Computed values

hybrid DFT (HSE06) predicts that C₁₀H₁₂ClNO₃ (No. 4) has a computed least direct gap of 4.75 eV and a computed band gap with spin-orbit coupling of 4.75 eV. DFT (r2SCAN) gives Ni3IrGe2 (Pmc21) an elastic constant (C11) of 323 GPa, an elastic constant (C12) of 174 GPa, an elastic constant (C13) of 179 GPa, an elastic constant (C22) of 314 GPa, an elastic constant (C23) of 174 GPa and an elastic constant (C33) of 234 GPa. DFT (r2SCAN) gives SmRu₂ (No. 194) (remark: metallic, and in good metals electrons carry most of the heat) a bulk over shear modulus of 4.97, a longitudinal sound speed of 4.35 km/s, a transverse sound speed of 1.73 km/s, a mean sound speed of 1.96 km/s, a Debye temperature of 223 K and a minimum lattice thermal conductivity of 0.63 W/(m K). r2SCAN+rVV10 gives KCuIrBr₆ (No. 5) a site moments (Cu) of 0.48 μB and a site moments (Ir) of 0.08 μB. DFT (r2SCAN) predicts that NbV₂Ru₃ (No. 123) has a volume of 14.2 Å³ per atom. DFT (r2SCAN) gives Rh₃BSb (No. 2) an absorption of a small sphere in water (400 to 700 nm) of 15 μm²/μm³ and an absorption of a small sphere in water (700 to 1350 nm) of 4.3 μm²/μm³. r2SCAN+rVV10 gives K2PtTe2 (Immm) a mean Bader charge (K) of 0.78 e, a mean Bader charge (Pt) of -0.55 e and a mean Bader charge (Te) of -0.51 e. DFT (r2SCAN) predicts that ordered Hf₂In₀.₅Ga₀.₅P (No. 187) has a states at the Fermi level per eV per atom of its element (Hf 5d) of 0.50, a states at the Fermi level per eV per atom of its element (In 5s) of 0.008, a states at the Fermi level per eV per atom of its element (In 5p) of 0.13, a states at the Fermi level per eV per atom of its element (Ga 4s) of 0.014, a states at the Fermi level per eV per atom of its element (Ga 4p) of 0.25 and a states at the Fermi level per eV per atom of its element (P 3p) of 0.031.